Compound & Space group & System & Method & Oxygen-17 hyperfine interaction tensor eigenvalue closest to zero [MHz] & ¹⁷O principal hyperfine coupling constant (middle by magnitude) [MHz] & ¹⁷O HFC principal value Aii (greatest in magnitude) [MHz] & Core-polarisation term of the isotropic ¹⁷O HFCC [MHz] \\
\hline
monoclinic HfO2 & P21/c & Al on Hf's site next to W on Hf's site, charge 0, spin 1/2, about C1 symmetry, nucleus: O with 1 W at 1.96 Å and 2 Hf at 2.13 to 2.17 Å, 1.96 Å from the atom with the most spin & DFT-HSE06 & 7.09 & 8.55 & -13.8 & 3.39 \\